Calculated properties

[PBEsol] clean Ru(0001), band of the antisymmetric Co-C stretch of CH bonded to two C and Co (one mode per cell) at the reacting site after the step CoCp(CO)2 → Co(C5H5)(CO)* + CO*, 1.0 nm² surface cell (remark: the product may have lower forms): average length of the stretching bonds = 2.058 angstrom
[PBEsol] polar orthorhombic ZrO₂ (space group Pca2_1) with 6.25% of the cations replaced by Sc and 3.12% of the anions replaced by Cl, no applied stress, one SQS realization with cell contents Zr₃₀Sc₂O₆₂Cl₂ (remark: not checked against measurements): VRH bulk modulus = 192 GPa, Hill shear modulus, GH = 97 GPa
[r2SCAN on HSE06 geometries] diamond-cubic germanium (Fd3̄m, no. 227), vacancy-fluorine pair (Vac_Ge–Fᵢ), at the measured lattice, charge 0, spin 1/2, about Cs symmetry, nucleus: Ge with 4 Ge at 2.44 to 2.46 Å, 4.03 Å from the atom with the most spin, mean of 2 alike (remark: sensitive to the k-mesh): atomic spin population (Voronoi partitioning) = 0.034 electrons
[binary-encounter-Bethe (BEB) theory on G0W0 levels//ωB97X-D3(BJ)] gaseous Ag(NH3), name: amminesilver (remark: not checked against measurements): peak electron-impact total ionization cross section (TICS) = 10.4 Å², electron energy at the peak of the ionisation cross section = 72 eV
[G0W0 from r2SCAN + r2SCAN relaxation energies] Aurivillius-phase strontium bismuth tantalate (Cmc2₁, no. 36), chromium-for-tantalum substitution (CrTa) (remark: less sure for a partly filled d or f shell; the host's gap is unsure; not converged with the cell's size; not checked against measurements): (0/+) charge transition level above the VBM = 1.23 eV
[LDA on r2SCAN+rVV10 geometries] shorted metal-ferroelectric-metal structure of Pca2_1 Hf₀.₅Zr₀.₅O₂(001) with Ti-terminated TiB₂(0001) as top and bottom electrodes, 8 cation layers thick, ordered alloy, AlB₂-type TiB₂ strained to match the film, abrupt interfaces, single domain, polarization relative to cubic fluorite (remark: not checked against measurements; a band edge is near the Fermi level in r2SCAN+rVV10, so carriers may spill into the film): E⊥ in the film (normal to the film plane, negative if opposing P) = -3.0 MV/cm
[r2SCAN molecular dynamics] AlN(0001), with three F for every four top Al atoms, recoil ejection of AlF from the surface, kick along the outward normal to the group AlF as a whole with ligands that it shared with its neighbours, which has 3 Al-N, 1 Al-F and 1 F-Al bonds to the surface and whose Al lies 1.69 Å below the highest atom, 1.00 nm² cell at 0 K, one trajectory after a recoil of 13.12 eV, the departing fragment being the kicked atoms with any ligands that hung on them, less any that have broken away: surface-ward force on the departing fragment at 114.04 fs = 0.91 eV/Å, surface-ward force on the departing fragment at 145.39 fs = -1.78 eV/Å
[r2SCAN] Al₃Hf (I4/mmm, no. 139), free-standing (101) nanofilm (thickness 1.88 nm), D0₂₂ structure, 21 atomic layers, Al-terminated on both faces with the cut 0.90 Å above the next Al layer (remark: this method missed its lab check on elements' work functions; partly reconstructed from the ideal cut): WF = 4.18 eV
[LAK on r2SCAN geometries] amorphous indium gallium zinc oxide with an atomic ratio of In:Ga:Zn = 2:1:3, O atom (bonded to 1 In, 1 Ga and 1 Zn; to 1 In, 1 Ga and 2 Zn without the defect; 2.63 Å from the defect) at an O vacancy holding one H (charge +1; as H on metal; the missing O was bonded to 2 In, 1 Ga and 1 Zn; nearest metals Ga at 1.7 Å, In at 2.2 Å, In at 2.5 Å, Zn at 2.5 Å and Ga at 3.2 Å) (remark: such values missed their lab check; a learned potential made the glass): electric quadrupole coupling constant C_Q of the O-17 nucleus = 4.68 MHz
[ωB97X-D3(BJ)] Ti(OH)F₃ + H₂O → Ti(OH)₂F₂ + HF (gas-phase protonolysis): Ti–F bond distance (reacting bond, first reactant) = 1.75 angstrom, Mayer bond order of the first reactant's reacting titanium–fluorine bond = 0.95, q(Ti) (Hirshfeld, reactant 1) = 0.80 e, internuclear distance of the reacting H–O bond in the second reactant = 0.96 angstrom, second-reactant Mayer bond order for the H–O bond that undergoes reaction = 1.00
[rev-vdW-DF2] reaction Ti(CH3CH(CH3)O)* → Ti(CH3CH(CH2)O)* + H* on Si/Ti-terminated Ti5Si3(0001) (remark: the program warned about an electronic state): length of the breaking C-H bond in the transition state = 1.45 angstrom, magnitude of the imaginary frequency at the transition state in the rigid-slab approximation = 1151 cm^-1, ΔZPE‡ (forward) = -0.18 eV
[r2SCAN-D4//ωB97X-D3(BJ)] bimolecular oxidative-addition reaction between IrCl(CO)₂(g) and HI(g) producing IrHClI(CO)₂(g) (remark: the same calculation in ωB97M-V missed its lab check on transition metals' reaction enthalpies): reaction enthalpy ΔHr (298 K) = -126.7 kJ/mol